DFT results

compound, symmetry, functional, result
Zr3S2Te4, P3m1, HSE06+D3(BJ), C33 62.63 GPa; C44 21.82 GPa; Poisson's ratio (Voigt–Reuss–Hill average) 0.203
MgAg2SiS4, I-42m, DFT (r2SCAN), C33 83.06 GPa; C44 21.50 GPa; Poisson's ratio (Voigt–Reuss–Hill average) 0.372; longitudinal wave velocity of the polycrystalline aggregate 4.819 km s⁻¹; aggregate shear-wave velocity VS 2.178 km s⁻¹; elastic-constant Debye temperature TD 262.4 K
YHfCu4, P4/mmm, DFT-PBEsol, C33 179.8 GPa; C44 49.87 GPa; Poisson's ratio (Voigt–Reuss–Hill average) 0.345
YCu4P2, P42/mnm, DFT-PBEsol, C33 246.8 GPa; C44 69.66 GPa; Poisson's ratio (Voigt–Reuss–Hill average) 0.295; longitudinal wave velocity of the polycrystalline aggregate 5.722 km s⁻¹; aggregate shear-wave velocity VS 3.085 km s⁻¹; elastic-constant Debye temperature TD 428.8 K
Zr2Nb2C3, R-3m, DFT-PBEsol, C33 323.3 GPa; C44 52.78 GPa; Poisson's ratio (Voigt–Reuss–Hill average) 0.307; longitudinal wave velocity of the polycrystalline aggregate 6.697 km s⁻¹; aggregate shear-wave velocity VS 3.536 km s⁻¹; elastic-constant Debye temperature TD 497.4 K
ScPd2AgGa2, P-3m1, DFT-PBEsol, C33 144.6 GPa; C44 38.17 GPa; Poisson's ratio (Voigt–Reuss–Hill average) 0.355; longitudinal wave velocity of the polycrystalline aggregate 4.559 km s⁻¹; aggregate shear-wave velocity VS 2.161 km s⁻¹; elastic-constant Debye temperature TD 287.4 K
Ca4Zn3Sn, R-3m, DFT-PBEsol, C33 83.87 GPa; C44 20.14 GPa; Poisson's ratio (Voigt–Reuss–Hill average) 0.272; longitudinal wave velocity of the polycrystalline aggregate 4.055 km s⁻¹; aggregate shear-wave velocity VS 2.270 km s⁻¹; elastic-constant Debye temperature TD 258.8 K
Ta2WB2, P4/mbm, DFT-PBEsol, C33 540.0 GPa; C44 238.8 GPa; Poisson's ratio (Voigt–Reuss–Hill average) 0.211; longitudinal wave velocity of the polycrystalline aggregate 6.189 km s⁻¹; aggregate shear-wave velocity VS 3.746 km s⁻¹; elastic-constant Debye temperature TD 538.2 K
BaInP, P4/nmm, DFT-PBEsol, C33 90.76 GPa; C44 10.06 GPa; Poisson's ratio (Voigt–Reuss–Hill average) 0.274; longitudinal wave velocity of the polycrystalline aggregate 3.455 km s⁻¹; aggregate shear-wave velocity VS 1.927 km s⁻¹; elastic-constant Debye temperature TD 201.9 K
Y3ScIn4, P4/mmm, DFT-PBEsol, C33 78.74 GPa; C44 52.99 GPa; Poisson's ratio (Voigt–Reuss–Hill average) 0.323
CaNiCu4, P-6m2, HSE03, C33 177.6 GPa; C44 46.27 GPa; Poisson's ratio (Voigt–Reuss–Hill average) 0.298
SnHgSe2, R3m, DFT (LDA), C33 40.07 GPa; C44 8.69 GPa; Poisson's ratio (Voigt–Reuss–Hill average) 0.338
Ba2SrSb2, P-3m1, DFT-PBEsol, C33 45.95 GPa; C44 14.99 GPa; Poisson's ratio (Voigt–Reuss–Hill average) 0.312; longitudinal wave velocity of the polycrystalline aggregate 3.056 km s⁻¹; aggregate shear-wave velocity VS 1.596 km s⁻¹; elastic-constant Debye temperature TD 154.1 K
Hf4AlC3, P63/mmc, DFT-PBEsol, C33 320.0 GPa; C44 136.0 GPa; Poisson's ratio (Voigt–Reuss–Hill average) 0.188
Fe2ZnAl, I-4m2, DFT-PBEsol, C33 144.2 GPa; C44 83.70 GPa; largest on-site spin moment 2.181 Bohr magnetons
Mo2CoNi2Si4, P-3m1, DFT-PBEsol, C33 298.5 GPa; C44 72.81 GPa; Poisson's ratio (Voigt–Reuss–Hill average) 0.332; longitudinal wave velocity of the polycrystalline aggregate 6.712 km s⁻¹; aggregate shear-wave velocity VS 3.364 km s⁻¹; elastic-constant Debye temperature TD 469.5 K